First-principles data

We ran PBE on ordered PtSi0.25Ge0.75 (Pm, No. 6) (-3.6% biaxial strain in the (001) plane) and found that its electronic DOS in a window of about ±0.2 eV centered on the Fermi energy is 0.475 states/eV per atom, its strain energy E_s is 18.05 meV per atom and its mean in-plane normal stress in the tension-positive convention is -4.309 GPa.
We ran rSCAN on WC-type molybdenum mononitride (P-6m2, No. 187) (+2.4% biaxial strain in the (0001) plane, other dimensions held) and found that its electronic DOS in a window of about ±0.2 eV centered on the Fermi energy is 0.569 states/eV per atom, its ⟨v_F⟩ is 6.030 10⁵ m/s, its strain energy E_s is 27.37 meV per atom and its mean in-plane normal stress in the tension-positive convention is 17.53 GPa.
We ran WC on ordered TiSi0.75Ge0.25 (P2/m, No. 10) (-1% biaxial strain in the (100) plane) and found that its electronic DOS in a window of about ±0.2 eV centered on the Fermi energy is 0.555 states/eV per atom.
We ran r2SCAN+rVV10 on In4P2BiSb (Cm, No. 8) and found that its electronic DOS in a window of about ±0.2 eV centered on the Fermi energy is 0.055 states/eV per atom.